Crystal; Space group; System; Theory; Remark; Result
Rh12CoNi3; P4/mmm; Ir substituting for Rh (site 1 of 5), 8.33% Ir; DFT (r2SCAN); -; "a-axis length 3.747 angstrom; unit-cell parameter c 15.01 angstrom; average distance from the impurity site to the 12 nearest atoms 2.650 angstrom; relative change in mean atomic volume 0.118 %"
Hg2CuTi-type Mn2CoGe; -; Mg_Mn (next to 4 Ge and 4 Mn), 12.5% Mg doping; DFT (PBEsol); doubtful; "a-axis length 5.722 angstrom; average distance from the impurity site to the 8 nearest atoms 2.546 angstrom; relative change in mean atomic volume 3.986 %"
Au5Sn; R32, rhombohedral; Zr_Sn, 1/4 substitution; DFT (r2SCAN); -; "a-axis length 5.109 angstrom; unit-cell parameter c 14.59 angstrom; average distance from the impurity site to the 12 nearest atoms 2.919 angstrom; relative change in mean atomic volume -0.291 %"
YIr2P2; P4/nmm, tetragonal; -; DFT (r2SCAN); -; "a-axis length 4.109 angstrom; unit-cell parameter c 9.503 angstrom; ρ_calc 11.08 g/cc; average nearest-neighbour interatomic distance 2.503 angstrom; separation of the closest pair of atoms 2.325 angstrom"